First-principles data

formula & system & functional & remark & IR intensity per cell with the field normal to the surface [km/mol] \\
\hline
α-cristobalite SiO2(101) surface with 4.9 single silanol groups per nm² & band of the Si-O stretch of OH bonded to Si (the lower in wavenumber of 2 such; one mode per cell) at the reacting site after the step O-H* + SiMe2(NMe2)2 → O-SiMe(NMe2)2* + CH4, cell area 1.6 nm² & DFT-PBEsol & not checked against measurements; the product may have lower forms & 110 \\
Si(100)-(2×1), with one H on each dimer atom & band of the Hf-O stretch of O bonded to C and Hf (mixed with the O-C stretch of CH3 bonded to O; 2 modes per cell) at the reacting site after the step Si-H* + Hf(OMe)4 → Si-Hf(OMe)3* + MeOH, 1.2 nm² cell & r²SCAN+rVV10 & not checked against measurements; the product may have lower forms & 3.5 \\
NH2/NH-terminated β-Si3N4(0001) (6.0 NH2 nm⁻², 6.0 NH nm⁻²) & band of the wag of CH2 bonded to two C (one mode per cell) at the reacting site after the step N-H* + Si(nPr)(OMe)3 → N-Si(nPr)(OMe)2* + MeOH, cell area 1.5 nm² & r²SCAN+rVV10 & not checked against measurements; the product may have lower forms & 2.1 \\